bare (-111) surface of monoclinic ZrO2, surface Zr atom (bonded to 6 O, and to N of the adsorbate; 0.8 Å below the adsorbate-free surface's top heavy atom; one of 2 alike) beside intact adsorbed Ta(NMe2)5, surface coverage 0.75 nm⁻² by r2SCAN ΔSCF on r2SCAN+rVV10 geometries (remark: its lab check passed, but had no case like this; partly dissociated, with a bond stretched by over 18%; less sure for a transition metal in a compound) -> zirconium 3d5/2 core-electron binding energy shift (ΔCEBE) from the same level in the substrate -0.16 eV, initial-state part of BE(Zr 3d5/2) − BE(substrate Zr 3d5/2) -0.08 eV, final-state component of the Zr 3d5/2 CLS (referenced to the substrate line) -0.08 eV